Simulation summary

Within r2SCAN ΔSCF on r2SCAN+rVV10 geometries, a surface O atom (bonded to H and Si, and to Al of the adsorbate; donating an H bond to O; 0.1 Å below the adsorbate-free surface's top heavy atom) beside the adsorbed product of the step O-H* + AlEt3 → O-AlEt2* + C2H6 on α-cristobalite SiO$_2$(101) slab with single (Q3) silanols at a coverage of 4.9 nm⁻² (surface coverage 0.61 nm⁻²) (remark: its lab check passed, but had no case like this; the product may have lower forms) is found to have an O 1s binding energy (referenced to the vacuum level of the adsorbate-free surface, calibrated to one measured line) of 539.63 eV, an oxygen 1s core-electron binding energy shift (ΔCEBE) from the same level in the substrate of 1.66 eV, an initial-state O 1s chemical shift referenced to the substrate signal of 1.44 eV and a final-state component of the O 1s CLS (referenced to the substrate line) of 0.22 eV.

A surface O atom (bonded to 3 Al; accepting an H bond from O; 2.9 Å below the adsorbate-free surface's top heavy atom) beside intact adsorbed AlHMe2 on Al$_2$O$_3$ (amorphous, 7.2 surface OH per nm²) (surface coverage 0.90 nm⁻²) was studied in PBEsol ΔSCF on r2SCAN+rVV10 geometries (remark: its lab check passed, but had no case like this; one small patch, and a learned potential made the glass; the surface is metastable, as it has a lower form; a bond of the surface opens), where its O 1s binding energy (referenced to the vacuum level of the adsorbate-free surface, calibrated to one measured line) equals 535.96 eV and its oxygen 1s core-electron binding energy shift (ΔCEBE) from the same level in the substrate equals -0.08 eV.

A surface O atom (bonded to 2 Hf, and to Al of the adsorbate; 0.1 Å above the adsorbate-free surface's top heavy atom; O-Hf 2.02 to 2.22 Å, O-adsorbate Al 1.81 Å) beside reacted AlMe3 (split into C2H6Al (on Hf and O) and CH3 (on Hf)) on bare m-HfO$_2$(001) surface (surface coverage 0.95 nm⁻²) was studied in r2SCAN ΔSCF on r2SCAN+rVV10 geometries (remark: its lab check passed, but had no case like this; the surface is metastable, as it has a lower form; other products may be lower), where its O 1s binding energy (referenced to the vacuum level of the adsorbate-free surface, calibrated to one measured line) equals 536.03 eV, its oxygen 1s core-electron binding energy shift (ΔCEBE) from the same level in the substrate equals -0.02 eV, its initial-state O 1s chemical shift referenced to the substrate signal equals -0.33 eV and its final-state component of the O 1s CLS (referenced to the substrate line) equals 0.31 eV.